Q: What does r²SCAN give for fcc Ir(100) surface with one Si adatom per surface cell (A = 118 Å² per surface cell) (remark: not checked against measurements)?
A: The k∥-conserving fraction of electron reflection is 0.74 and the interband reflection probability of electrons is 0.26.

Task: estimate the r²SCAN result for fcc Al(111) roughened by a half-monolayer strip of its own atoms between two straight steps (steps about 14.7 Å apart, 83 Å² surface cell) (remark: not checked against measurements).
Answer: k∥-conserving fraction of electron reflection 0.45 and interband reflection probability of electrons 0.07

Task: estimate the r²SCAN result for fcc-Cu(111) with post-deposition-annealed F, 7.9 atoms/nm² placed at random (mean over 2 configurations, 89 Å² surface unit cell) (remark: not checked against measurements).
Answer: k∥-conserving fraction of electron reflection 0.56 and interband reflection probability of electrons 0.00

Task: estimate the r²SCAN result for I4/mmm Pt2Si(112) roughened by a half-monolayer strip of its own atoms between two straight steps (steps about 11.2 Å apart, 91 Å² surface cell) (remark: not checked against measurements).
Answer: k∥-conserving fraction of electron reflection 0.59 and interband reflection probability of electrons 0.29

Q: What does r²SCAN give for Si-terminated MnP-type NiSi(001) roughened by a half-monolayer strip of its own atoms between two straight steps (cut with its top layer 0.59 Å above the next (Ni) layer, steps about 15.3 Å apart, 103 Å² surface cell) (remark: not checked against measurements; the bare face reconstructs in a wider cell)?
A: The k∥-conserving fraction of electron reflection is 0.42 and the interband reflection probability of electrons is 0.20.

Task: estimate the r²SCAN result for bcc W(100) under a thin melt-quenched TiN layer (layer of 44 atoms per nm², mean of 2 samples, 161 Å² surface cell) (remark: not checked against measurements; a learned potential made the layer; the bare face reconstructs in this cell; so thin a layer can crystallize, which makes the result depend on the cell; a lower electronic state was found but not used).
Answer: k∥-conserving fraction of electron reflection 0.41 and interband reflection probability of electrons 0.37

Task: estimate the r²SCAN result for Si-terminated fluorite NiSi2(111) under a thin melt-quenched TaN layer (layer of 44 atoms per nm², mean of 2 samples, cut with its top layer 0.78 Å above the next (Ni) layer, 151 Å² surface cell) (remark: not checked against measurements; a learned potential made the layer).
Answer: k∥-conserving fraction of electron reflection 0.49 and interband reflection probability of electrons 0.39

Task: estimate the r²SCAN result for bcc W(110) roughened by 0.5 monolayer of its own atoms on random lattice sites (mean over 2 configurations, 114 Å² surface unit cell) (remark: not checked against measurements).
Answer: k∥-conserving fraction of electron reflection 0.31 and interband reflection probability of electrons 0.40

Task: estimate the r²SCAN result for bcc-Mo(110) + 1 S adatom/cell (A = 112 Å² per surface cell) (remark: not checked against measurements).
Answer: k∥-conserving fraction of electron reflection 0.82 and interband reflection probability of electrons 0.17

Task: estimate the r²SCAN result for CsCl-type RuAl(110) with one surface Al vacancy per cell (A = 101 Å² per surface cell) (remark: not checked against measurements).
Answer: k∥-conserving fraction of electron reflection 0.58 and interband reflection probability of electrons 0.39

Q: What does r²SCAN give for fcc Rh(100) surface with one H adatom per surface cell (A = 116 Å² per surface cell) (remark: not checked against measurements)?
A: The k∥-conserving fraction of electron reflection is 0.93 and the interband reflection probability of electrons is 0.24.

Q: What does r²SCAN give for Al-terminated θ-CuAl2(110) with one adsorbed Al atom per cell (cut with its top layer 1.35 Å above the next (Al) layer, termination variant 1, 163 Å² surface cell) (remark: not checked against measurements)?
A: The k∥-conserving fraction of electron reflection is 0.75 and the interband reflection probability of electrons is 0.25.

Task: estimate the r²SCAN result for Ru/Ir(111) interface with fcc Ir and a thin melt-quenched Ru layer (layer loading 31 atoms per square nanometre, mean of 2 model structures, 102 Å² cell in plane) (remark: not checked against measurements; a learned potential made the layer; so thin a layer can crystallize, which makes the result depend on the cell).
Answer: k∥-conserving fraction of electron reflection 1 and interband reflection probability of electrons 0.34

Task: estimate the r²SCAN result for CsCl-type OsAl(110) with one N adatom per surface cell (A = 102 Å² per surface cell) (remark: not checked against measurements; the bare face reconstructs in this cell).
Answer: k∥-conserving fraction of electron reflection 0.60 and interband reflection probability of electrons 0.41

Task: estimate the r²SCAN result for hexagonal close-packed Ru(112̄0) with one S adsorbate per cell (A = 80 Å² per surface cell) (remark: not checked against measurements).
Answer: k∥-conserving fraction of electron reflection 0.70 and interband reflection probability of electrons 0.49

Q: What does r²SCAN give for a (110)-oriented CsCl-type RhAl surface with extra RhAl lattice sites filled at random to a coverage of 0.75 monolayer (mean over 2 configurations, 100 Å² surface unit cell) (remark: not checked against measurements; a wider cell would probably scatter more)?
A: The k∥-conserving fraction of electron reflection is 0.61 and the interband reflection probability of electrons is 0.24.

Task: estimate the r²SCAN result for bcc W(100) capped with a thin melt-quenched SiC layer (layer loading 44 atoms per square nanometre, mean of 2 model structures, 161 Å² cell in plane) (remark: not checked against measurements; a learned potential made the layer; the bare face reconstructs in this cell).
Answer: k∥-conserving fraction of electron reflection 0.58 and interband reflection probability of electrons 0.29

Q: What does r²SCAN give for RhSi (MnP-type) (010) plane, no roughness or adsorbates (A = 142 Å² per surface cell) (remark: not checked against measurements)?
A: The k∥-conserving fraction of electron reflection is 1 and the interband reflection probability of electrons is 0.29.

Task: estimate the r²SCAN result for L10 TiAl(111) with one adsorbed C atom per cell (111 Å² surface cell) (remark: not checked against measurements).
Answer: k∥-conserving fraction of electron reflection 0.46 and interband reflection probability of electrons 0.07

Q: What does r²SCAN give for fcc Ir(111) under a monolayer of hexagonal BN (A = 102 Å² per surface cell) (remark: not checked against measurements)?
A: The k∥-conserving fraction of electron reflection is 0.99 and the interband reflection probability of electrons is 0.38.

Task: estimate the r²SCAN result for CsCl-type RuSi(110) with one O adatom per surface cell (A = 96 Å² per surface cell) (remark: not checked against measurements; a wider cell would probably scatter more).
Answer: k∥-conserving fraction of electron reflection 0.92 and interband reflection probability of electrons 0.19

Task: estimate the r²SCAN result for L12 Al3Li(111) with a flat, clean surface (A = 111 Å² per surface cell) (remark: not checked against measurements).
Answer: k∥-conserving fraction of electron reflection 1 and interband reflection probability of electrons 0.36

Q: What does r²SCAN give for Al-terminated CsCl-type NiAl(100) with 7.6 C atoms per nm², deposited at random and annealed (mean over 2 configurations, 131 Å² surface unit cell) (remark: not checked against measurements)?
A: The k∥-conserving fraction of electron reflection is 0.24 and the interband reflection probability of electrons is 0.17.

Task: estimate the r²SCAN result for MnP-type NiSi with its (010) face coated by a thin layer of melt-quenched Al₂O₃ (layer loading 48 atoms per square nanometre, mean of 2 model structures, 114 Å² cell in plane) (remark: not checked against measurements; a learned potential made the layer).
Answer: k∥-conserving fraction of electron reflection 0.38 and interband reflection probability of electrons 0.62